Simulation summary

When vacancy-mediated migration of Co in Al₃Ru₂ (space group No. 139) (Al-site substitutional–vacancy pair, vacancy also on the Al site) is calculated with optB86b-vdW on r2SCAN geometries (remark: the same calculation in r2SCAN missed its lab check; an upper bound), the activation energy of diffusion at a fixed vacancy concentration is 0.72 eV.

When vacancy-mediated migration of Hf in IrSi (iridium monosilicide) (space group No. 62) (replacing iridium, paired with an iridium vacancy, b the shortest and c the longest axis) is calculated with DFT-r2SCAN (remark: this method missed its lab check), the activation energy of diffusion at a fixed vacancy concentration is 2.44 eV.